Simulation summary

a free-standing (001) slab of monoclinic (P21/c) ZrO₂ with 6 cation layers (2×1 cell, bare, doped with 1 Mg for Zr and 1 O vacancy per 54 Å² cell, dopants in the outermost cation layer) was studied in r²SCAN+rVV10 (remark: not checked against measurements), where its average effective coordination number (ECN) of magnesium atoms equals 3.8, its average nearest-neighbor bond length of Mg equals 1.970 Å, its ⟨q_Bader⟩ of Mg equals 1.67 e, its min. V_O–Mg spacing equals 2.38 Å and its avg. bond-vector change (far from dopants) equals 0.02 Å.